Simulation summary

With r²SCAN molecular dynamics, we obtain for the recoil ejection of SiF(OH) from the surface of (0001) surface of α-quartz SiO2 bearing 9.7 geminal silanols per nm², with 0.7 HF per nm² added (outward normal recoil of the entire SiF(OH) group, E = 18.82 eV (2 Si-O bonds to the substrate, Si depth 3.17 Å from the topmost atom), 1.44 nm² lateral cell, 0 K, 1 trajectory, ejected fragment = kicked atoms + ligands carried along − any that split off) (remark: may be off, as the trajectory didn't conserve energy well) a peak force opposing the fragment's departure of 9.99 eV/Å and a height gained by the departing fragment at the maximum pull-back force of 1.01 Å. Calculations on the recoil ejection of Ge from the surface of initially clean Ge(100)-p(2×2) (asymmetric dimers) with 3.1 O/nm² added (kick along the outward normal to the Ge atom, which has 1 Ge-Ge and 3 Ge-O bonds to the surface and is outermost, 1.28 nm² cell at 0 K, one trajectory after a recoil of 4.322 eV, the departing fragment being the kicked atoms with any ligands that hung on them, less any that have broken away) with r²SCAN molecular dynamics (remark: may be off, as the trajectory didn't conserve energy well) yield a peak force opposing the fragment's departure of 3.05 eV/Å and a height gained by the departing fragment at the maximum pull-back force of 0.62 Å. With r²SCAN molecular dynamics, we obtain for the recoil ejection of AlF from the surface of rearranged form of amorphous Al2O3 with F (kick along the outward normal to the group AlF as a whole with ligands that it shared with its neighbours, which has 4 Al-O, 1 Al-F and 1 F-Al bonds to the surface and whose Al lies 2.99 Å below the highest atom, 1.11 nm² cell at 0 K, one trajectory after a recoil of 21.05 eV, the departing fragment being the kicked atoms with any ligands that hung on them, less any that have broken away) (remark: a learned potential made the glass) a peak force opposing the fragment's departure of 6.29 eV/Å and a height gained by the departing fragment at the maximum pull-back force of 1.33 Å. With r²SCAN molecular dynamics, we obtain for the recoil ejection of Hf from the surface of bare m-HfO2(-111) surface (kick 50° from the outward normal at a random open azimuth to the Hf atom, which has 6 Hf-O bonds to the surface and lies 0.91 Å below the highest atom, 1.31 nm² cell at 0 K, one trajectory after a recoil of 37.87 eV, the departing fragment being the kicked atoms with any ligands that hung on them, less any that have broken away) a peak force opposing the fragment's departure of 7.18 eV/Å and a height gained by the departing fragment at the maximum pull-back force of 3.39 Å. With r²SCAN molecular dynamics, we obtain for the recoil ejection of GaBr from the surface of OH-bearing amorphous InGaZnO4 in reconstructed form, with OH exchanged for Br at 5.2 per nm² (kick along the outward normal to the group GaBr as a whole with ligands that it shared with its neighbours, which has 4 Ga-O and 1 Br-In bonds to the surface and whose Ga lies 2.33 Å below the highest atom, 1.16 nm² cell at 0 K, one trajectory after a recoil of 16.91 eV, the departing fragment being the kicked atoms with any ligands that hung on them, less any that have broken away) (remark: a learned potential made the glass) a peak force opposing the fragment's departure of 5.96 eV/Å and a height gained by the departing fragment at the maximum pull-back force of 0.60 Å.